With r2SCAN, we obtain for an O atom (bonded to 1 In and 2 Zn; 3.03 Å from the defect) at interstitial H (charge -1; as a hydroxyl; nearest metals Ga at 2.3 Å, Zn at 2.5 Å, Ga at 2.7 Å, Ga at 2.8 Å and Zn at 3.0 Å) in InGaZnO4 in a low-density amorphous state at 4.75 g/cm³ (remark: not checked against measurements; a learned potential made the glass; it may ionize in a larger cell; metals trap two of the electrons, and in HSE06 such forms are almost never as stable as charge +1; includes a lasting rearrangement of the glass; without the cell's charged background, about 0.2 eV higher per unit of positive charge; with the core hole its sign may differ) an initial-state O 1s core-level shift (CLS) from the mean O binding energy in the defect-free film of -0.74 eV and an initial-state O 1s core-level binding energy shift relative to the same atom in the defect-free structure of -0.14 eV.